When 27R-SiC ((0001)-plane biaxial strain: +2.4%) is calculated with GFN1-xTB (tight binding), the hole mass (harmonic mean over directions) is 0.752 m_e. As measured, unstrained SiC (6H, P63mc) has a hole mass of 1 m_e.